## m-HfO2, lutetium replacing hafnium (Lu_Hf), charge -1, atom: Hf with 7 O at 2.03 to 2.25 Å, 3.3 Å from the defect
r2SCAN ΔSCF results
remark: such values missed their lab check, which had only other elements; the frozen core may make Hf's shifts 10 to 20% too large
Hf 4f core-electron binding energy shift (ΔCEBE) relative to the pristine lattice: -0.30 eV
initial-state component of the hafnium 4f XPS chemical shift, referenced to the defect-free host: -0.30 eV
final-state relaxation contribution to the Hf 4f BE shift from the perfect-lattice value: 0.00 eV

## a-HfO2 on a-SiO2, Hf atom (bonded to 5 O at 1.95 to 2.16 Å and 1 H at 2.04 Å; bonded to the added H; 0.6 Å into the amorphous HfO2 from the interface) at an O vacancy with added H (charge -1; 1.5 Å into the amorphous HfO2 from the interface) in a stack
PBEsol ΔSCF on HSE06 geometries results
remark: atoms' shifts narrowly missed their lab check; one small model of the interface; the frozen core made Hf's shifts 21% too large in test molecules
Hf 4f core-electron binding energy shift (ΔCEBE), zeroed at the interior average of the amorphous HfO2 film without the defect: -0.20 eV
initial-state contribution to the Hf 4f core-level shift relative to the mean line position inside defect-free amorphous HfO2: -0.30 eV
Hf 4f CLS, screening part (ref. mean line inside defect-free a-HfO2): 0.10 eV

## beta-Ga2O3 (C2/m), Hf on Ga's site next to N on O's site, charge 0, on the O site with 4 Ga at 1.87 to 2.07 Å and the Ga site with 6 O at 1.94 to 2.07 Å, atom: Hf with 5 O at 2.01 to 2.19 Å and 1 N at 2.10 Å, part of the defect
PBEsol ΔSCF on r2SCAN geometries results
remark: such values missed their lab check, which had only other elements; the frozen core may make Hf's shifts 10 to 20% too large
Hf 4f XPS chemical shift vs. Hf on the Ga site (q = +1): -0.79 eV

## α-Al2O3, oxygen-hafnium pair (O_i–Hf_Al), charge -1, atom: Hf with 7 O at 1.98 to 2.23 Å, part of the defect
HSE06 ΔSCF on r2SCAN geometries results
remark: such values missed their lab check, which had only other elements; the frozen core may make Hf's shifts 10 to 20% too large
Hf 4f XPS chemical shift vs. Hf on the Al site (q = +1): -1.71 eV

## amorphous HfO2 MIM capacitor with Pt(111) electrodes, Hf atom (bonded to 5 O at 2.03 to 2.12 Å and 2 Pt at 2.95 to 3.15 Å; 4.2 Å from the defect's centre; 2.7 Å into the amorphous HfO2 from the electrode's outer plane) at H on O's site (1.9 Å into the amorphous HfO2 from the electrode's outer plane) in a stack
r2SCAN ΔSCF results
remark: atoms' shifts narrowly missed their lab check; one small model of the interface; the stack has a lower, rebuilt form; includes a wider rearrangement of the stack; atoms move off their sites; the shift's zero is unsure by a few tenths of an eV; the frozen core made Hf's shifts 21% too large in test molecules
ΔBE(Hf 4f) vs. the defect-free a-HfO2 average at 3–5.5 Å from the metal: -0.36 eV

## a-HfO2 on a-InGaZn4O7, Hf atom (bonded to 6 O at 1.91 to 2.41 Å; 4.2 Å from the defect's centre; 4.1 Å into the amorphous HfO2 from the interface) at an O vacancy with added H (charge +3; 5.1 Å into the amorphous HfO2 from the interface) in a stack
HSE06 ΔSCF results
remark: atoms' shifts narrowly missed their lab check; one small model of the interface; includes a wider rearrangement of the stack; atoms move off their sites; the passivant doesn't stay bonded at the defect; the defect has rebonded away from its first site; the frozen core made Hf's shifts 21% too large in test molecules
Hf 4f core-electron binding energy shift (ΔCEBE), zeroed at the interior average of the amorphous HfO2 film without the defect: 0.41 eV

## a-HfO2 on a-Al2O3, Hf atom (bonded to 6 O at 2.07 to 2.26 Å and 1 Al at 3.10 Å; 2.1 Å from the defect's centre; 1.4 Å into the amorphous HfO2 from the interface) at an O vacancy (charge 0; 0.1 Å into the amorphous Al2O3 from the interface) in a stack
PBEsol ΔSCF on HSE06 geometries results
remark: atoms' shifts narrowly missed their lab check; one small model of the interface; a lower structure may be missing; the frozen core made Hf's shifts 21% too large in test molecules
Hf 4f core-electron binding energy shift (ΔCEBE), zeroed at the interior average of the amorphous HfO2 film without the defect: -0.17 eV
initial-state contribution to the Hf 4f core-level shift relative to the mean line position inside defect-free amorphous HfO2: 0.12 eV
Hf 4f CLS, screening part (ref. mean line inside defect-free a-HfO2): -0.29 eV

## a-HfO2/1L-WSe2 heterostructure, Hf atom (bonded to 6 O at 1.94 to 2.55 Å; 1.9 Å from the defect's centre; 2.4 Å into the amorphous HfO2 from the interface) at an O vacancy (charge 0; 4.2 Å into the amorphous HfO2 from the interface) in a stack
HSE06 ΔSCF on HSE06+D3(BJ) geometries results
remark: atoms' shifts narrowly missed their lab check; one small model of the interface; the frozen core made Hf's shifts 21% too large in test molecules
Hf 4f binding energy shift with respect to the same atom without the defect: -0.54 eV

## HfO2/SiO2 on a (110)-oriented silicon substrate, Hf atom (bonded to 5 O at 2.00 to 2.18 Å and 1 H at 2.04 Å; bonded to the added H; 4.0 Å into the amorphous HfO2 from the SiO2/HfO2 interface nearest the channel's lower face) at interstitial H (charge -1; 3.7 Å into the amorphous HfO2 from the SiO2/HfO2 interface nearest the channel's lower face) in a stack
HSE06 ΔSCF results
remark: atoms' shifts narrowly missed their lab check; one small model of the interface; includes a wider rearrangement of the stack; a final state kept from drawing electrons into an empty level; the frozen core made Hf's shifts 21% too large in test molecules
Hf 4f core-electron binding energy shift (ΔCEBE), zeroed at the interior average of the amorphous HfO2 film without the defect: -0.29 eV

## a-HfO2 on a-In3GaZn2O8, Hf atom (bonded to 7 O at 2.03 to 2.30 Å; bonded to the added O; 3.2 Å into the amorphous HfO2 from the interface) at interstitial O (charge -2; 2.7 Å into the amorphous HfO2 from the interface) in a stack
r2SCAN ΔSCF on HSE06 geometries results
remark: atoms' shifts narrowly missed their lab check; one small model of the interface; includes a wider rearrangement of the stack; atoms move off their sites; the frozen core made Hf's shifts 21% too large in test molecules
Hf 4f binding energy shift with respect to the same atom without the defect: -0.66 eV

## HfO2/SiO2 on Si0.5Ge0.5(001) strained to Si, Hf atom (bonded to 5 O at 1.89 to 2.20 Å; 2.8 Å into the amorphous HfO2 from the SiO2/HfO2 interface nearest the channel's lower face) in a stack
HSE06 ΔSCF results
remark: atoms' shifts narrowly missed their lab check; one small model of the interface; the alloy is an ordered stand-in; a final state kept from drawing electrons into an empty level; the frozen core made Hf's shifts 21% too large in test molecules
Hf 4f CLS vs. mean BE inside a-HfO2: -0.06 eV